Ni13Pt2 (space group P-1) by HSE → theoretical VBM–CBM gap 0.00 eV
Gd₂Sc₂Ga₂O (space group I4/mmm) by r²SCAN → 5d orbital population per Gd atom (occupied states) 2.0, centre of gravity of the occupied Gd 5d states with respect to the Fermi energy -1.73 eV, 4f orbital population per Gd atom (occupied states) 7.0, centre of gravity of the occupied Gd 4f states with respect to the Fermi energy -5.44 eV, 3d orbital population per Sc atom (occupied states) 1.7, centre of gravity of the occupied Sc 3d states with respect to the Fermi energy -2.32 eV